DFT results

When GeSi6C (Pm) (+0.8% uniaxial strain along [010]) is calculated with DFT-PBEsol, the maximum first-shell bond length around carbon is 2.080 angstrom and the average Poisson strain is -0.174 %. When HgGeNP (P-6m2) (on the lattice of HgSiNP) is calculated with DFT (LDA), the average DOS within approximately ±0.2 eV of the Fermi level is 0.932 states/eV per atom. When rhombohedral ScFe3O6 (R3) is calculated with vdW-DF-cx, the magnetic moment is 0.50 μB/atom. We ran HSE06@PBE on rhombohedral ordered Ga0.5Al0.5As0.5Sb0.5 (R3m) and found that its theoretical band gap is 1.01 eV. We ran PET-OMat-S (machine-learned potential) on orthorhombic YSc2N3 (Cmcm) (uniaxially strained by -1.5% along [010]) and found that its lowest zone-center optical phonon frequency (negative if imaginary) is 121.5 1/cm. We ran DFT-PBE on cubic AlN (aluminium nitride) (F-43m) and found that its density is 3.190 g/cc, its mean NN distance is 1.906 angstrom, its a is 4.403 angstrom and its d_min(Al–any atom) is 1.906 angstrom. Experimentally, it has a = 4.38 Å (zincblende, metastable polytype). Experimentally, AlN (wurtzite, P63mc) has a density of 3.26 g/cm³ (300 K). When an atomically thin sheet of BiSb3Te6 (both in-plane lattice constants changed by +2%) is calculated with PET-OMat-S (machine-learned potential), the total energy per atom referenced to zero strain is 5.317 meV per atom and the avg. in-plane σ2D (tension > 0) is 1.232 N/m. When CuTa3O8 (Pmmn) is calculated with DFT-PBEsol, the theoretical band gap is 0.39 eV.